{"compound": "O₆PtSrW", "space_group": "P312", "method": "r2SCAN + SOC", "r2SCAN gap with the coupling [eV]": 1.96}
{"compound": "C₇H₆ClNO₂", "space_group": "P1̄", "method": "r2SCAN + SOC", "r2SCAN gap with the coupling [eV]": 3.80}
{"compound": "ZnIn2SnSb4", "space_group": "I-42m", "method": "r2SCAN + SOC", "r2SCAN gap with the coupling [eV]": 0.00}
{"compound": "AgS₃ScSn", "space_group": "Cmcm", "method": "r2SCAN + SOC", "r2SCAN gap with the coupling [eV]": 1.16}
{"compound": "Ag₂AlF₆Na", "space_group": "R3̄", "method": "r2SCAN + SOC", "r2SCAN gap with the coupling [eV]": 2.79}
{"compound": "Ba₆Bi₂PSb", "space_group": "P2₁/c", "method": "r2SCAN + SOC", "r2SCAN gap with the coupling [eV]": 0.82}
{"compound": "AlCaNaO₇Si₂", "space_group": "P2₁", "method": "r2SCAN + SOC", "r2SCAN gap with the coupling [eV]": 5.43}
{"compound": "B₆O₁₂SZn₄", "space_group": "I4̄3m", "method": "r2SCAN + SOC", "r2SCAN gap with the coupling [eV]": 5.36}
{"compound": "HgC₄N₂H₄Cl₂", "space_group": "Imma", "method": "r2SCAN + SOC", "r2SCAN gap with the coupling [eV]": 2.43}
{"compound": "Ca₃MgO₄", "space_group": "Cmmm", "method": "r2SCAN + SOC", "r2SCAN gap with the coupling [eV]": 4.46}
{"compound": "KBa2P5O15", "space_group": "Pc", "method": "r2SCAN + SOC", "r2SCAN gap with the coupling [eV]": 5.99}
{"compound": "C3H9Cl3GaOP", "space_group": "Cc", "method": "r2SCAN + SOC", "r2SCAN gap with the coupling [eV]": 5.63}